DFT results

Calculations on conduction electrons in Mg2CdTe3 [#9] with HSE06 with spin–orbit coupling yield a maximum PF/τ at 900 K with a Seebeck coefficient of at least 100 μV/K in magnitude of 8.0 ×10¹⁰ W/(m K² s). With r²SCAN, we obtain for PN2H [#19] a refractive index n_a (E ∥ a) of 1.936, a refractive index for light polarized along the b axis of 1.826 and an index of refraction for c-polarized light of 1.874.